r2SCAN+rVV10 predicts that the band of the scissor of SiH2 bonded to Cl and O (one mode per cell) at the reacting site after the step O-SiMe3* + SiH2Cl2 → O-SiH2Cl* + SiMe3Cl (earlier: SiMe3(NMe2) binds at O-H and loses NMe2 as HNMe2) on α-cristobalite SiO2(101) with 4.9 single silanols per nm² (1.6 nm² cell) (remark: such values missed their lab check in r2SCAN+rVV10; the product may have lower forms) has a harmonic frequency of 986 cm^-1. rev-vdW-DF2 predicts that the band of the O-C stretch of CH3 bonded to O (mixed with the C-C stretch of CH2 bonded to C and Si; 3 modes per cell) at the reacting site after the step Si-H* + Si(nPr)(OMe)3 → Si-Si(nPr)(OMe)2* + MeOH on Si(100)-(2×1), with one H on each dimer atom (1.2 nm² cell) (remark: the product may have lower forms) has a harmonic vibrational frequency (intensity-weighted average) of 1057 cm^-1. rev-vdW-DF2 predicts that the band of the Ga-C stretch of CH3 bonded to Ga (one mode per cell) at the reacting site after the step AlMe2* → AlMe* + Me* (earlier: AlMe3 monomer dissociates at its bond to Me) on bare amorphous InGaZnO4 (1.2 nm² cell) (remark: such values missed their lab check in r2SCAN+rVV10; one small patch, and a learned potential made the glass; the product may have lower forms) has a harmonic frequency of 574 cm^-1. rev-vdW-DF2 predicts that the band of the antisymmetric Ti-Cl stretch of Cl bonded to Hf and Ti (mixed with the antisymmetric Hf-O stretch of OH bonded to two Hf; one mode per cell) at the reacting site after the step O-H* + TiCl4 → O-TiCl3* + HCl on hydroxylated (-111) face of monoclinic-phase HfO2 with singly coordinated OH at 2.3 nm⁻² and bridging OH at 2.3 nm⁻² (cell covering 1.3 square nanometres) (remark: such values missed their lab check in r2SCAN+rVV10; the product may have lower forms; less sure, as it couples to atoms that were held) has a harmonic frequency of 394 cm^-1. r2SCAN+rVV10 predicts that the band of the in-plane vibration of H bonded to three Ru (the lower in wavenumber of 2 such; 3 modes per cell) at the reacting site after the step SiH3* → SiH2* + H* (earlier: SiH4 dissociates at its bond to H) on adsorbate-free Ru(0001) (cell covering 1.0 square nanometres) (remark: such values missed their lab check in r2SCAN+rVV10; other bonds also changed, which the equation doesn't show; the product may have lower forms) has a harmonic vibrational frequency (intensity-weighted average) of 692 cm^-1 and a harmonic band position after H → D exchange of 490 cm^-1. PBEsol at r2SCAN's lattice gives the O-Zr pair (O_i–Zr_Y) in bixbyite Y2O3 (charge -1, C1 symmetry, local vibrational mode: the highest of 3, mainly a stretch of Zr-O) (remark: its lab check passed, but had no case like this) a harmonic vibrational frequency of 654 cm^-1. PBEsol gives the band of the antisymmetric Al-O stretch of O bonded to three Al and Hf (mixed with the symmetric Hf-O stretch of O bonded to three Al and Hf; Al-O stretch of O bonded to three Al and Hf; the higher in wavenumber of 2 such; one mode per cell) at the reacting site before the step HfCl3* → HfCl2* + Cl* (earlier: HfCl4 dissociates at its bond to Cl) on adsorbate-free α-Al2O3(0001) (cell covering 1.4 square nanometres) (remark: such values missed their lab check in r2SCAN+rVV10; other bonds also changed, which the equation doesn't show) a harmonic frequency of 779 cm^-1. HSE06 at r2SCAN's lattice gives the Mg-C pair (Mg_Si–C_Si) in 4H-SiC (4H polytype, charge +1, Cs symmetry, local vibrational mode: the 3rd highest of 4, mostly of atoms other than the defect's C, in a phonon gap) (remark: its lab check passed, but had no case like this; the ground state's spin is unsure) a harmonic vibrational frequency of 686 cm^-1. r2SCAN+rVV10 predicts that a gain peak (mostly the symmetric C-H stretch of CH3 bonded to N) in the infrared difference spectrum (after less before, reacting groups only, field normal to the surface, 20 cm-1 line width) of the step N-H* + Hf(NMe2)4 → N-Hf(NMe2)3* + HNMe2 on β-Si3N4(10-10) surface terminated with 4.5 NH2 and 4.5 NH per nm² (cell covering 1.3 square nanometres) (remark: such values missed their lab check in r2SCAN+rVV10; the product may have lower forms) has a harmonic frequency of 2923 cm^-1. rev-vdW-DF2 predicts that the band of the up-and-down vibration of H bonded to three Rh (mixed with the in-plane vibration of H bonded to three Rh; one mode per cell) at the reacting site after the step SiH2Cl* → SiH2* + Cl* (earlier: SiH2Cl2 dissociates at its bond to Cl) on adsorbate-free Rh(111) (cell covering 1.0 square nanometres) (remark: such values missed their lab check in r2SCAN+rVV10; the product may have lower forms) has a harmonic frequency of 1337 cm^-1. r2SCAN+rVV10 predicts that the band of the antisymmetric deformation of CH3 bonded to C (2 modes per cell) at the reacting site after the step EtSH → SEt* + H* (EtSH dissociates at a bond to H) on bare W(110) (1.1 nm² cell) (remark: such values missed their lab check in r2SCAN+rVV10; the product may have lower forms) has a harmonic vibrational frequency (intensity-weighted average) of 1478 cm^-1 and a harmonic band position after H → D exchange of 1069 cm^-1. r2SCAN+rVV10 predicts that the band of the bend of CH bonded to two C and Ru (mixed with the bend of CH bonded to two C and Ir; the 2nd highest in wavenumber of 6 such; one mode per cell) at the reacting site after the step RuCp2 → Ru(C5H5)* + C5H5* on adsorbate-free Ir(111) (cell covering 1.0 square nanometres) (remark: such values missed their lab check in r2SCAN+rVV10; the product may have lower forms) has a harmonic frequency of 1281 cm^-1 and a harmonic band position after H → D exchange of 1002 cm^-1. HSE06 at r2SCAN's lattice gives the N-Hf pair (N_O–Hf_La) in A-type La2O3 (charge -2, at a 4-fold site of O, C1 but nearly Cs symmetry, local vibrational mode: the highest of 2, mainly a stretch of Hf-N) (remark: its lab check passed, but had no case like this) a harmonic vibrational frequency of 712 cm^-1. PBEsol gives the band of the rock of CH3 bonded to N (the 2nd highest in wavenumber of 3 such; one mode per cell) at the reacting site after the step SiMe3(NMe2) → SiMe3* + NMe2* on bare GaN(10-10) (1.0 nm² cell) (remark: the product may have lower forms) a harmonic frequency of 1053 cm^-1.